DFT results

Within PBE0@PBE, monoclinic NaLi3Ta2Nb2O12 in Cm, #8 is found to have a calculated electronic band gap of 6.26 eV.

Within RPBE, trigonal YGaO3 in P3m1, #156 (remark: doubtful: it relaxed to a cell whose proportions differ from the given one's by over 8%) is found to have a calculated electronic band gap of 0.81 eV.

Within DFT-PBEsol, trigonal Cd4S2SeTe in P3m1, #156 (+3.6% shear deformation between [0001] and [1-100]) is found to have a calculated electronic band gap of 0.00 eV.

Within DFT-PBEsol, tetragonal YTaO4 (yttrium tantalate) in P-4m2, #115 (at a pressure of 2.5 GPa) is found to have a calculated electronic band gap of 2.30 eV. Measurements on YTaO4 (phase not stated) at ambient pressure find an optical gap of 5.1 eV (absorbance spectrum).

Within DFT (LDA), rhombohedral KTe2Se6 in R-3m, #166 is found to have a calculated electronic band gap of 0.00 eV.

Within optB88-vdW, hexagonal IrAl in P63/mmc, #194 is found to have a calculated electronic band gap of 0.00 eV.

Within HSE06@PBE, a 2D sheet of Sb2Te3 (antimony(III) telluride) (uniaxially strained in-plane by +4%, normal to a shortest lattice vector) is found to have a calculated electronic band gap of 1.10 eV.

orthorhombic Tl2Ga2SeTe3 in Fmm2, #42 was studied in DFT-HSE06, where its calculated electronic band gap equals 0.74 eV.

Within DFT-PBEsol, ScInN2 in P4/mmm is found to have a calculated electronic band gap of 0.34 eV.

Li2HfMoO6 in R3 was studied in GW (G0W0 from PBE), where its calculated electronic band gap equals 4.92 eV.

tetragonal Mg2CdZnSe4 in P4/mmm, #123 (ε_biax = -2.25% in the (110) plane, all other strains zero) was studied in DFT-PBEsol, where its calculated electronic band gap equals 0.00 eV.

Within HSE06@PBE, trigonal InGaAlP3 in P3m1, #156 (ε_biax = +2% in the (0001) plane, all other strains zero) is found to have a calculated electronic band gap of 1.72 eV.

Within HSE06@PBE, a 2D sheet of Ga4N3Cl3 (uniaxial ε = +1% along the shortest lattice translation) is found to have a calculated electronic band gap of 3.64 eV.

monoclinic TiTaMo4 in P2/m, #10 ((001) plane strained biaxially by -0.75%) was studied in DFT-r2SCAN, where its calculated electronic band gap equals 0.00 eV.

Within DFT-PBE, rhombohedral V3FeSi4 in R3, #146 (in the Mn3FeSi4 lattice) is found to have a calculated electronic band gap of 0.00 eV.

δ-titanium nitride (uniaxial strain ε = -1% along [001]) was studied in DFT (LDA), where its calculated electronic band gap equals 0.00 eV. Experimentally, unstrained TiN (rock-salt (B1), Fm-3m) has a band gap of 0 eV (a metal, no gap).